Calculated properties

crystal & space group & theory & result \\
\hline
NaGdTi2O6 & Cmc21, no. 36 & HSE06, on the structure from r²SCAN, of the electrons alone, at long wavelengths & index of refraction 2.183; birefringence Δn 0.096 \\
Y8Rh7 & Pm-3m & r2SCAN & calculated density 7.46 g/cm3; formation energy with respect to competing phases 29 meV atom⁻¹; cohesive energy (E_coh) 5.54 eV atom⁻¹; electronic DOS g(E_F) 0.54 per eV per atom \\